First-principles data

* hexagonal La2O3 (P-3m1), Zn on La's site, charge -2, spin 1/2, about Cs symmetry, nucleus: La with 7 O at 2.39 to 2.73 Å, 5.54 Å from the atom with the most spin: DFT-HSE06 (remark: this charge is never the stable one; the isotropic part lacks core polarization) A_iso(¹³⁹La) 26.5 MHz, ¹³⁹La dipolar hyperfine term A_dip (A∥ = A_iso + 2A_dip) 0.92 MHz
* a-In-Zn-O (cation ratio In:Zn = 1:3), O atom (bonded to 1 In and 3 Zn; 3.84 Å from the defect) at interstitial H (charge +1; as a hydroxyl; nearest metals Zn at 2.4 Å, Zn at 2.4 Å, Zn at 2.6 Å, In at 2.6 Å and In at 2.9 Å): LAK on r²SCAN geometries (remark: such values missed their lab check; a learned potential made the glass) ¹⁷O quadrupole coupling C_Q (eQV_zz/h) 1.25 MHz
* pristine Cu(111), ordered monolayer of the alcohol C10H5F17O (R-OH → RO* + ½ H2, R = 1H,1H,2H,2H-perfluorodecyl), packing density 3.04 molecules/nm², 1 per supercell: optB88-vdW on rev-vdW-DF2 geometries (remark: this kind of calculation missed its lab check; such changes were mostly too negative; noisy by about 0.05 eV) overlayer-induced change in work function ΔW -0.17 eV
* t-phase ZrO2 (space group P42/nmc) with 3.12 cation% Ca and 6.25 cation% Nb, cell and ions relaxed to zero stress, single Zr29Nb2CaO64 SQS cell: HSE06 on r²SCAN+rVV10 geometries (remark: the same calculation in r2SCAN+rVV10 missed its lab check) total energy relative to the ferroelectric orthorhombic phase (Pca21) 19.6 meV per formula unit
* InAs (F-43m), in shear on (001) along [100], other stresses relaxed: RPBE (remark: the same calculation in r2SCAN missed its lab check) theoretical shear strength at the first true-stress peak 7.14 GPa
* a-Ga-Zn-O (cation ratio Ga:Zn = 1:2), O atom (bonded to 1 Ga and 3 Zn; 3.82 Å from the defect) at an O vacancy (charge +2; the missing O was bonded to 1 Ga and 3 Zn; nearest metals Zn at 2.1 Å, Zn at 2.3 Å, Zn at 2.5 Å, Ga at 3.1 Å and Zn at 3.3 Å): HSE06 on r²SCAN geometries (remark: such values missed their lab check; a learned potential made the glass; includes a lasting rearrangement of the glass) ¹⁷O quadrupole coupling C_Q (eQV_zz/h) 1.48 MHz
* 3R-MoS2 (R3m), Gd on Mo's site: DD-RSH-CAM shortest Gd–S bond length, q = -1 2.62 angstrom, Δr(Gd) from the lattice site, q = -1 0.01 angstrom, shortest Gd–S bond length, q = -2 2.62 angstrom, Δr(Gd) from the lattice site, q = -2 0.01 angstrom, shortest Gd–S bond length, q = -3 2.62 angstrom, Δr(Gd) from the lattice site, q = -3 0.02 angstrom
* a-Ga-Zn-O (cation ratio Ga:Zn = 2:1), Ga atom (bonded to 4 O; 2.44 Å from the defect) at an O vacancy holding two H (charge +2; as one H on metal and a hydroxyl; the missing O was bonded to 2 Ga and 1 Zn; nearest metals Ga at 1.8 Å, Ga at 1.9 Å, Zn at 3.2 Å, Ga at 3.4 Å and Ga at 3.5 Å): DFT-r2SCAN (remark: such values missed their lab check; a learned potential made the glass) gallium-71 quadrupolar coupling C_Q 13.9 MHz, η (EFG) 0.38